Compound  Symmetry  Method  Static k value
MgSc2HfO6  R-3  PBEsol  15.9